Calculated properties

formula & space group & system & theory & remark & result \\
\hline
Nb2Co3Al3 & P4mm & - & AM05 & - & density of states N(E) averaged over approximately EF ± 0.2 eV 0.720 states/eV per atom \\
Ni3Sb & P63/mmc & at 20 gigapascals & PBEsol & - & density of states N(E) averaged over approximately EF ± 0.2 eV 0.678 states/eV per atom \\
CaNi4Sb2 & R-3m & - & MACE-MPA-0 (machine-learned potential) & without LO-TO splitting & highest phonon wavenumber at q = 0 (without LO–TO splitting) 210 1/cm \\
SiSSe & P21/c & -1% [001] uniaxial strain & rev-vdW-DF2 & - & volume 24.7 A^3/atom \\
TiNiSi4 & F222 & lattice fixed to that of TiNiGe4 & HSEsol+SOC & - & calculated bandgap energy 0.00 eV \\
In3PAs2 & Cm & - & GFN1-xTB (tight binding) & - & energy relative to the Pm ordering with 44% unlike pairs 2.759 meV atom⁻¹ \\
CaBi2O6 & P-31m & -0.5% biaxial strain in the (10-10) plane & HSE06 & - & volume 14.7 A^3/atom \\
V2Pt2S6TeSe & Cm & - & vdW-DF & doubtful: it includes the strain energy of another functional's geometry & ΔEf -0.56 eV/atom \\